| compound | symmetry | method | remark | magnetic moment [μB/atom] |
|---|---|---|---|---|
| NaP3 (sodium phosphide) | C222_1 | r2SCAN meta-GGA | - | 0.00 |
| stannite Cu2ZnSiSe4 | - | r2SCAN meta-GGA | - | 0.00 |
| SmGaSb2 | C2221 | r2SCAN meta-GGA | 4f moments left out | 0.00 |
| Mg4MnO5 | I4/m | r2SCAN+U | - | 0.00 |
| NaBeP (sodium beryllium phosphide) | P4/nmm | r2SCAN+rVV10 | - | 0.00 |
| Sc2Te (scandium telluride) | Pnma | r2SCAN meta-GGA | - | 0.00 |
| NaSn3OsF3 | R3m | r2SCAN meta-GGA | - | 0.00 |
| Ca4FeO5 (calcium iron oxide) | C2/m | r2SCAN+U | - | 0.00 |
| Pr3Os4Ge13 | Pm-3n | r2SCAN meta-GGA | 4f moments left out | 0.00 |
| Sc-Ti-Al compound ScTiAl6 | Fm-3m | r2SCAN meta-GGA | - | 0.00 |
| Ta9Fe11Sb10 (tantalum iron antimonide) | P-4m2 | r2SCAN meta-GGA | the magnetic order is undecided | 0.10 |
| Sr2CuNiO4 | Amm2 | r2SCAN+U | - | 0.00 |